Computed values

Compound & Space group & Theory & Bulk modulus [GPa] & experiment \\
\hline
hexagonal AgAuGa$_{2}$O$_{4}$ & P-6m2, no. 187 & r2SCAN meta-GGA & 169 & - \\
triclinic rhenium ditelluride (ReTe$_{2}$) & P-1, no. 2 & r²SCAN+rVV10 & 44 & - \\
orthorhombic CaMgPdGa$_{2}$ & Imm2, no. 44 & r2SCAN meta-GGA & 66 & - \\
tetragonal Hf$_{2}$ZrGeO$_{8}$ & I-42m, no. 121 & r2SCAN meta-GGA & 224 & - \\
rhombohedral AlSiS & R-3m, no. 166 & r²SCAN+rVV10 & 43 & - \\
Cr2Si2O7 & C2/m & r²SCAN+U & 194 & - \\
monoclinic CsCaCuH$_{4}$ & P2$_{1}$/m, no. 11 & r2SCAN meta-GGA & 24 & - \\
tetragonal Sr$_{2}$Pd$_{4}$Ga$_{3}$Si & P-4m2, no. 115 & r2SCAN meta-GGA & 90 & - \\
tetragonal Zr$_{3}$Fe$_{2}$ & P4/mmm, no. 123 & r2SCAN meta-GGA & 110 & - \\
Ti3FeCo2 & P-3m1 & r2SCAN meta-GGA & 152 & - \\
trigonal AlSiS$_{3}$ & P-31m, no. 162 & r²SCAN+rVV10 & 41 & - \\
tetragonal Ca$_{5}$Ge$_{2}$Si & I4/mcm, no. 140 & r2SCAN meta-GGA & 42 & - \\
tetragonal MnRhPdGa & I-4m2, no. 119 & r2SCAN meta-GGA & 178 & - \\
Y2Cu2O5 & Pnma & r2SCAN meta-GGA & 118 & - \\
rhombohedral TiV$_{3}$Se$_{8}$ & R-3m, no. 166 & r²SCAN+rVV10 & 38 & - \\
V4WCr5 & P4/mmm & r2SCAN meta-GGA & 162 & - \\
hcp Pd & P63/mmc & r2SCAN meta-GGA & 182 & Pd (fcc, Fm-3m): bulk modulus 181 GPa (298 K) \\
hexagonal La$_{3}$MnBi$_{5}$ & P6$_{3}$/mcm, no. 193 & r²SCAN+rVV10 & 56 & - \\
triclinic C$_{8}$H$_{10}$Cl$_{2}$O$_{2}$Ru & P-1, no. 2 & r²SCAN+rVV10 & 16 & - \\
tetragonal CaIr$_{4}$In$_{2}$Ge$_{4}$ & I-42m, no. 121 & r2SCAN meta-GGA & 149 & - \\
tetragonal Ta$_{4}$CuSi & I422, no. 97 & r2SCAN meta-GGA & 224 & - \\
usovite-type Ba$_{2}$CaCuFe$_{2}$F$_{14}$ & - & r²SCAN+U & 57 & - \\
hexagonal scandium bismuthide (ScBi) & P6$_{3}$/mmc, no. 194 & r²SCAN+rVV10 & 65 & - \\
CoTi4(PO4)6 & R-3 & r²SCAN+U & 119 & - \\